rev-vdW-DF2 predicts that the (010) surface of CaNi2In2 [C2/m] (8.0 Å film) (remark: doubtful: it includes the strain energy of another functional's geometry) has a surface energy per unit area of 1.11 J/m². HSEsol predicts that a (111) slab of Cs$_2$PoI$_6$ [#225] (13.5 Å film) has an electron affinity χ of 3.94 eV. r2SCAN+SOC predicts that a (100) slab of zirconium gold germanide (Zr$_2$AuGe$_2$) [#127] (6.8 Å film) has an average DOS within approximately ±0.2 eV of the Fermi level of 0.734 states/eV per atom. r2SCAN predicts that aluminum vanadium oxide (AlV$_3$O$_6$) [#8] has an average distance from Al to its 4 nearest neighbors of 1.897 Å and an average distance from V to its 4 nearest neighbors of 1.960 Å.